Calculations on amorphous 34.4B2O3-23Al2O3-36.1SiO2-6.6P2O5 (mol%) with r2SCAN (remark: a learned potential made the glass) yield a static dielectric constant of 4.27. Calculations on amorphous Ge33Sb33Se34 with r2SCAN with HSE06's shift (remark: a learned potential made the glass) yield a refractive index at 1550 nm of 4.425. Calculations on amorphous SiOxNy (O:N = 62:38) with r2SCAN+rVV10 (remark: a learned potential made the glass) yield a density of 2.678 g/cm³, a Young's modulus of 147 GPa, a mean coordination of the cations of 3.99, a mean bond length of 1.679 Å and a formation energy of -2.11 eV/atom. With r2SCAN, we obtain for amorphous Zn0.47Ga0.4Si0.13O1.33 (remark: a learned potential made the glass) a static dielectric constant of 10.6.